Calculated properties

r²SCAN gives tetragonal Ag1 Pd2 Sn1 (P4/mmm) (remark: doubtful: it relaxed to a cell whose proportions differ from the given one's by over 8%) a bulk modulus of 137 GPa.
GGA-PBEsol gives hexagonal Al3 Fe2 Hf3 Rh1 (P-62m) a bulk modulus of 163 GPa.
GGA-PBEsol gives rhombohedral Ni4 Ti1 (R-3m) a bulk modulus of 192 GPa.
PET-OMAD-S (machine-learned potential) predicts that orthorhombic Ca3 La1 S4 (Cmmm) has a bulk modulus of 68 GPa.